DFT results

Compound	Symmetry	Case	Functional	Result
Ta$_{2}$HfVN$_{4}$	P4mm	-	DFT (PBEsol)	volume 10.3 A^3/atom
CaAu$_{2}$Si$_{2}$	I4/mmm	fixed CaAu$_{2}$Ge$_{2}$ cell	hybrid DFT (HSE06)	lowest zone-centre optic mode frequency (negative when imaginary) 25.74 1/cm
BaCu2Sn2	C2/m	-	hybrid DFT (HSE06)	bulk modulus B 42 GPa
VGe$_{2}$	I4/mmm	-	DFT (PBEsol)	Debye temperature (elastic) 523.4 K